crystal, case, theory, remark, quadrupole coupling C_Q of ⁷¹Ga [MHz]
non-crystalline Ga₂O₃, "Ga atom (bonded to 4 O; to 5 O without the defect; 3.47 Å from the defect) at an O vacancy (charge 0; the missing O was bonded to 3 Ga; nearest metals Ga at 1.6 Å, Ga at 1.7 Å, Ga at 1.8 Å, Ga at 3.2 Å and Ga at 3.4 Å)", LAK on r²SCAN geometries, such values missed their lab check; a learned potential made the glass, 27.0